Simulation summary

ThH2I2 (R-3m) by r2SCAN+rVV10 -> electron affinity E_EA of the free-standing monolayer 3.67 eV, layer thickness d (between outermost atomic centres) 4.82 Å, monolayer strain on release from the crystal 0.0 %, bulk layer spacing d 8.90 Å, closest interlayer contact distance 4.09 Å
Y5Ge2O12 (C2/m), neutral Y vacancy, site 4i at 0.31 0 0.66, Y-rich by DFT-r2SCAN -> formation energy E_f 11.41 eV
low quartz (SiO₂), As_{Si}-Fᵢ associate by DFT-HSE06 -> metastable charge-state transition level (−/0) referenced to the VBM 5.69 eV, metastable charge-state transition level (−/0) under the CBM 2.09 eV
indium aluminum phosphide (In₃AlP₄) (P-43m), P_{In} defect by DFT-HSE06 -> charge-state transition level (+/2+) referenced to the VBM 1.18 eV, charge-state transition level (+/2+) under the CBM 0.83 eV, charge-state transition level (0/+) referenced to the VBM 1.34 eV, charge-state transition level (0/+) under the CBM 0.66 eV, charge-state transition level (−/0) referenced to the VBM 1.85 eV, charge-state transition level (−/0) under the CBM 0.16 eV